First-principles data

scalar-relativistic PBE0 gives the isolated neutral Ar–Ca diatomic system (lowest-energy electronic solution found, vs. two non-interacting atoms) (remark: not checked against measurements) a pair interaction energy at an interatomic distance of 1.8 Å of 6.252 eV, a pair interaction energy at an interatomic distance of 2 Å of 3.121 eV, a pair interaction energy at an interatomic distance of 2.2 Å of 1.622 eV, a pair interaction energy at an interatomic distance of 2.4 Å of 0.913 eV, a pair interaction energy at an interatomic distance of 2.6 Å of 0.566 eV and a pair interaction energy at an interatomic distance of 2.8 Å of 0.378 eV.
scalar-relativistic LDA predicts that the isolated neutral S–Fe diatomic system (lowest-energy electronic solution found, vs. two non-interacting atoms) (remark: not checked against measurements) has a pair interaction energy at an interatomic distance of 1.1 Å of 31.90 eV, a pair interaction energy at an interatomic distance of 1.2 Å of 18.26 eV, a pair interaction energy at an interatomic distance of 1.3 Å of 9.532 eV, a pair interaction energy at an interatomic distance of 1.4 Å of 3.748 eV, a pair interaction energy at an interatomic distance of 1.5 Å of -0.077 eV and a pair interaction energy at an interatomic distance of 1.6 Å of -2.564 eV.
scalar-relativistic Hartree-Fock predicts that the isolated neutral Re–Bi diatomic system (lowest-energy electronic solution found, vs. two non-interacting atoms) (remark: not checked against measurements; lacks spin-orbit coupling, which matters here) has a pair interaction energy at an interatomic distance of 2 Å of 7.148 eV, a pair interaction energy at an interatomic distance of 2.2 Å of 2.997 eV and a pair interaction energy at an interatomic distance of 2.4 Å of 1.204 eV.
scalar-relativistic MP2 gives the isolated neutral N–Ir diatomic system (lowest-energy electronic solution found, vs. two non-interacting atoms) (remark: not checked against measurements) a pair interaction energy at an interatomic distance of 0.2 Å of 8443.7 eV, a pair interaction energy at an interatomic distance of 0.3 Å of 3380.7 eV, a pair interaction energy at an interatomic distance of 0.35 Å of 2263.0 eV, a pair interaction energy at an interatomic distance of 0.4 Å of 1561.8 eV, a pair interaction energy at an interatomic distance of 0.45 Å of 1111.2 eV and a pair interaction energy at an interatomic distance of 0.5 Å of 809.7 eV.
scalar-relativistic r2SCAN predicts that an isolated pair of neutral As and Zr atoms (lowest electronic state found, relative to the separate atoms) (remark: not checked against measurements) has a pair interaction energy at an interatomic distance of 0.7 Å of 630.7 eV, a pair interaction energy at an interatomic distance of 0.8 Å of 382.8 eV and a pair interaction energy at an interatomic distance of 0.9 Å of 244.1 eV.
scalar-relativistic r2SCAN gives the isolated neutral Y–Pb diatomic system (lowest-energy electronic solution found, vs. two non-interacting atoms) (remark: not checked against measurements) a pair interaction energy at an interatomic distance of 0.35 Å of 10783.1 eV, a pair interaction energy at an interatomic distance of 0.4 Å of 7436.6 eV, a pair interaction energy at an interatomic distance of 0.45 Å of 5213.4 eV, a pair interaction energy at an interatomic distance of 0.5 Å of 3728.5 eV, a pair interaction energy at an interatomic distance of 0.6 Å of 2053.2 eV and a pair interaction energy at an interatomic distance of 0.7 Å of 1210.6 eV.
scalar-relativistic ωB97M-V predicts that the isolated neutral Si–Ga diatomic system (lowest-energy electronic solution found, vs. two non-interacting atoms) (remark: not checked against measurements) has a pair interaction energy at an interatomic distance of 0.2 Å of 8278.2 eV, a pair interaction energy at an interatomic distance of 0.25 Å of 5187.7 eV, a pair interaction energy at an interatomic distance of 0.3 Å of 3390.8 eV, a pair interaction energy at an interatomic distance of 0.35 Å of 2286.0 eV, a pair interaction energy at an interatomic distance of 0.4 Å of 1591.9 eV and a pair interaction energy at an interatomic distance of 0.45 Å of 1147.6 eV.
scalar-relativistic ωB97M-V predicts that an isolated pair of neutral Mn and Br atoms (lowest electronic state found, relative to the separate atoms) (remark: not checked against measurements) has a pair interaction energy at an interatomic distance of 2 Å of -1.767 eV.
scalar-relativistic CCSD(T) predicts that an isolated pair of neutral He and Tc atoms (lowest electronic state found, relative to the separate atoms) (remark: not checked against measurements) has a pair interaction energy at an interatomic distance of 0.07 Å of 10161.6 eV, a pair interaction energy at an interatomic distance of 0.1 Å of 5925.2 eV, a pair interaction energy at an interatomic distance of 0.125 Å of 4096.4 eV, a pair interaction energy at an interatomic distance of 0.15 Å of 2967.2 eV, a pair interaction energy at an interatomic distance of 0.2 Å of 1733.0 eV and a pair interaction energy at an interatomic distance of 0.25 Å of 1125.8 eV.
scalar-relativistic PBE0 predicts that the isolated neutral Ne–Ti diatomic system (lowest-energy electronic solution found, vs. two non-interacting atoms) (remark: not checked against measurements) has a pair interaction energy at an interatomic distance of 0.4 Å of 983.2 eV, a pair interaction energy at an interatomic distance of 0.45 Å of 712.8 eV, a pair interaction energy at an interatomic distance of 0.5 Å of 515.2 eV, a pair interaction energy at an interatomic distance of 0.6 Å of 280.8 eV, a pair interaction energy at an interatomic distance of 0.7 Å of 164.9 eV and a pair interaction energy at an interatomic distance of 0.8 Å of 103.6 eV.
scalar-relativistic LDA predicts that the isolated neutral In–Bi diatomic system (lowest-energy electronic solution found, vs. two non-interacting atoms) (remark: not checked against measurements) has a pair interaction energy at an interatomic distance of 0.4 Å of 8822.3 eV, a pair interaction energy at an interatomic distance of 0.45 Å of 6190.9 eV, a pair interaction energy at an interatomic distance of 0.5 Å of 4498.8 eV, a pair interaction energy at an interatomic distance of 0.6 Å of 2538.7 eV, a pair interaction energy at an interatomic distance of 0.7 Å of 1475.1 eV and a pair interaction energy at an interatomic distance of 0.8 Å of 887.0 eV.
scalar-relativistic LDA gives the isolated neutral O–Ir diatomic system (lowest-energy electronic solution found, vs. two non-interacting atoms) (remark: not checked against measurements) a pair interaction energy at an interatomic distance of 0.2 Å of 9597.3 eV, a pair interaction energy at an interatomic distance of 0.25 Å of 5906.1 eV, a pair interaction energy at an interatomic distance of 0.3 Å of 3823.9 eV, a pair interaction energy at an interatomic distance of 0.35 Å of 2548.7 eV, a pair interaction energy at an interatomic distance of 0.4 Å of 1759.1 eV and a pair interaction energy at an interatomic distance of 0.45 Å of 1252.0 eV.
scalar-relativistic LDA gives the isolated neutral Zn–Hf diatomic system (lowest-energy electronic solution found, vs. two non-interacting atoms) (remark: not checked against measurements) a pair interaction energy at an interatomic distance of 0.35 Å of 7628.1 eV, a pair interaction energy at an interatomic distance of 0.4 Å of 5127.8 eV, a pair interaction energy at an interatomic distance of 0.45 Å of 3574.3 eV, a pair interaction energy at an interatomic distance of 0.5 Å of 2560.6 eV, a pair interaction energy at an interatomic distance of 0.6 Å of 1369.4 eV and a pair interaction energy at an interatomic distance of 0.7 Å of 743.1 eV.
scalar-relativistic r2SCAN gives an isolated pair of neutral K and Tc atoms (lowest electronic state found, relative to the separate atoms) (remark: not checked against measurements) a pair interaction energy at an interatomic distance of 0.6 Å of 841.9 eV, a pair interaction energy at an interatomic distance of 0.7 Å of 510.4 eV and a pair interaction energy at an interatomic distance of 0.8 Å of 308.2 eV.
scalar-relativistic Hartree-Fock gives the isolated neutral Al–Cd diatomic system (lowest-energy electronic solution found, vs. two non-interacting atoms) (remark: not checked against measurements) a pair interaction energy at an interatomic distance of 1.8 Å of 5.573 eV, a pair interaction energy at an interatomic distance of 2 Å of 3.020 eV, a pair interaction energy at an interatomic distance of 2.2 Å of 1.514 eV, a pair interaction energy at an interatomic distance of 2.4 Å of 0.729 eV and a pair interaction energy at an interatomic distance of 2.6 Å of 0.345 eV.
scalar-relativistic LDA gives the isolated neutral Ni–I diatomic system (lowest-energy electronic solution found, vs. two non-interacting atoms) (remark: not checked against measurements) a pair interaction energy at an interatomic distance of 1.3 Å of 35.09 eV, a pair interaction energy at an interatomic distance of 1.4 Å of 20.70 eV, a pair interaction energy at an interatomic distance of 1.5 Å of 11.45 eV, a pair interaction energy at an interatomic distance of 1.6 Å of 5.459 eV, a pair interaction energy at an interatomic distance of 1.8 Å of -0.850 eV and a pair interaction energy at an interatomic distance of 2 Å of -3.245 eV.
scalar-relativistic CCSD(T) predicts that an isolated pair of neutral Hg and Bi atoms (lowest electronic state found, relative to the separate atoms) (remark: not checked against measurements; lacks spin-orbit coupling, which matters here) has a pair interaction energy at an interatomic distance of 1.2 Å of 181.3 eV, a pair interaction energy at an interatomic distance of 1.3 Å of 119.0 eV, a pair interaction energy at an interatomic distance of 1.4 Å of 77.68 eV, a pair interaction energy at an interatomic distance of 1.5 Å of 50.93 eV, a pair interaction energy at an interatomic distance of 1.6 Å of 33.48 eV and a pair interaction energy at an interatomic distance of 1.8 Å of 14.50 eV.
scalar-relativistic ωB97M-V gives an isolated pair of neutral S and Br atoms (lowest electronic state found, relative to the separate atoms) (remark: not checked against measurements) a pair interaction energy at an interatomic distance of 0.2 Å of 10459.2 eV, a pair interaction energy at an interatomic distance of 0.25 Å of 6435.2 eV, a pair interaction energy at an interatomic distance of 0.3 Å of 4175.1 eV, a pair interaction energy at an interatomic distance of 0.35 Å of 2854.1 eV, a pair interaction energy at an interatomic distance of 0.4 Å of 2045.1 eV and a pair interaction energy at an interatomic distance of 0.45 Å of 1514.3 eV.
scalar-relativistic Hartree-Fock predicts that the isolated neutral Ar–Ag diatomic system (lowest-energy electronic solution found, vs. two non-interacting atoms) (remark: not checked against measurements) has a pair interaction energy at an interatomic distance of 2 Å of 3.006 eV, a pair interaction energy at an interatomic distance of 2.2 Å of 1.603 eV, a pair interaction energy at an interatomic distance of 2.4 Å of 0.911 eV, a pair interaction energy at an interatomic distance of 2.6 Å of 0.549 eV, a pair interaction energy at an interatomic distance of 2.8 Å of 0.346 eV and a pair interaction energy at an interatomic distance of 3 Å of 0.225 eV.
scalar-relativistic r2SCAN gives the isolated neutral He–Re diatomic system (lowest-energy electronic solution found, vs. two non-interacting atoms) (remark: not checked against measurements; lacks spin-orbit coupling, which matters here) a pair interaction energy at an interatomic distance of 1.2 Å of 8.462 eV, a pair interaction energy at an interatomic distance of 1.3 Å of 5.742 eV, a pair interaction energy at an interatomic distance of 1.4 Å of 4.169 eV, a pair interaction energy at an interatomic distance of 1.5 Å of 3.228 eV, a pair interaction energy at an interatomic distance of 1.6 Å of 2.342 eV and a pair interaction energy at an interatomic distance of 1.8 Å of 1.341 eV.
scalar-relativistic CCSD(T) predicts that the isolated neutral Be–Ni diatomic system (lowest-energy electronic solution found, vs. two non-interacting atoms) (remark: not checked against measurements) has a pair interaction energy at an interatomic distance of 0.1 Å of 8025.5 eV, a pair interaction energy at an interatomic distance of 0.125 Å of 5603.8 eV, a pair interaction energy at an interatomic distance of 0.15 Å of 4092.4 eV, a pair interaction energy at an interatomic distance of 0.2 Å of 2349.5 eV, a pair interaction energy at an interatomic distance of 0.25 Å of 1439.8 eV and a pair interaction energy at an interatomic distance of 0.3 Å of 932.4 eV.
scalar-relativistic MP2 gives an isolated pair of neutral Ne and Pd atoms (lowest electronic state found, relative to the separate atoms) (remark: not checked against measurements) a pair interaction energy at an interatomic distance of 2 Å of 0.728 eV, a pair interaction energy at an interatomic distance of 2.2 Å of 0.330 eV, a pair interaction energy at an interatomic distance of 2.4 Å of 0.153 eV and a pair interaction energy at an interatomic distance of 2.6 Å of 0.070 eV.
scalar-relativistic ωB97M-V predicts that the isolated neutral Ne–Ba diatomic system (lowest-energy electronic solution found, vs. two non-interacting atoms) (remark: not checked against measurements) has a pair interaction energy at an interatomic distance of 0.6 Å of 623.9 eV, a pair interaction energy at an interatomic distance of 0.7 Å of 385.7 eV, a pair interaction energy at an interatomic distance of 0.8 Å of 236.8 eV, a pair interaction energy at an interatomic distance of 0.9 Å of 146.5 eV, a pair interaction energy at an interatomic distance of 1 Å of 93.12 eV and a pair interaction energy at an interatomic distance of 1.1 Å of 61.27 eV.
scalar-relativistic MP2 predicts that the isolated neutral K–Pb diatomic system (lowest-energy electronic solution found, vs. two non-interacting atoms) (remark: not checked against measurements) has a pair interaction energy at an interatomic distance of 0.4 Å of 4188.1 eV, a pair interaction energy at an interatomic distance of 0.45 Å of 2975.9 eV, a pair interaction energy at an interatomic distance of 0.6 Å of 1246.1 eV, a pair interaction energy at an interatomic distance of 0.7 Å of 738.1 eV, a pair interaction energy at an interatomic distance of 0.8 Å of 451.4 eV and a pair interaction energy at an interatomic distance of 0.9 Å of 287.8 eV.